hexagonal LaNi3Sn2 (P-62m); DFT-r2SCAN; cell volume per atom: 18 A^3/atom
hexagonal Al3Ni2U (P6/mmm); DFT-r2SCAN; cell volume per atom: 16 A^3/atom
triclinic CoRe2O8·4H2O (P-1); r2SCAN+U+rVV10; cell volume per atom: 11 A^3/atom
monoclinic F8HgTl2 (C2/m); DFT-r2SCAN; cell volume per atom: 16 A^3/atom
RhV3S6 (P-1); DFT-r2SCAN; cell volume per atom: 17 A^3/atom
trigonal Li3LuP2 (P-3m1); DFT-r2SCAN; cell volume per atom: 15 A^3/atom
Hf2Zn (I4/mcm); DFT-r2SCAN; cell volume per atom: 19 A^3/atom
monoclinic Cl7K3Np (Cm); r2SCAN+rVV10; cell volume per atom: 31 A^3/atom
trigonal Br6KNpRb (P-31c); r2SCAN+rVV10; cell volume per atom: 40 A^3/atom
orthorhombic Mo2Ti3Zn (Cmmm); DFT-r2SCAN; cell volume per atom: 16 A^3/atom
orthorhombic AuPd2 (Immm); DFT-r2SCAN; cell volume per atom: 16 A^3/atom
monoclinic ordered In1.75Ga0.25Bi (C2/m); r2SCAN+rVV10; cell volume per atom: 30 A^3/atom
trigonal ClRhS (P3m1); r2SCAN+rVV10; cell volume per atom: 19 A^3/atom
Y6Pd2C (P21/c); DFT-r2SCAN; cell volume per atom: 25 A^3/atom
Li2GdTmF8 (I-4); DFT-r2SCAN; cell volume per atom: 12 A^3/atom
monoclinic Cu3I2O6Se2 (C2/m); r2SCAN+U+rVV10; cell volume per atom: 19 A^3/atom
trigonal F6MgMnSn (P312); r2SCAN+U; cell volume per atom: 14 A^3/atom
trigonal Cu3S3Y (P-31m); DFT-r2SCAN; cell volume per atom: 17 A^3/atom
rhombohedral Au3Sc4Zn (R-3m); DFT-r2SCAN; cell volume per atom: 19 A^3/atom
cubic O6Te2Tl (Fd-3m); DFT-r2SCAN; cell volume per atom: 16 A^3/atom
trigonal Cl9Mn2NaTl3 (P-3m1); r2SCAN+U+rVV10; cell volume per atom: 25 A^3/atom
rhombohedral Cu2FeRh2 (R-3m); DFT-r2SCAN; cell volume per atom: 13 A^3/atom
Sr3Pd2Ag3 (Cmcm); DFT-r2SCAN; cell volume per atom: 26 A^3/atom
MnSc2NpO8 (Cmmm); r2SCAN+U; cell volume per atom: 12 A^3/atom